r²SCAN gives Ag2Mg3Sr (P6/mmm) a lattice constant a of 6.047 Å, a length of lattice vector c of 4.578 Å, a ρ of 4.310 g/cm^3 and a mean nearest-neighbour (NN) spacing of 2.981 Å.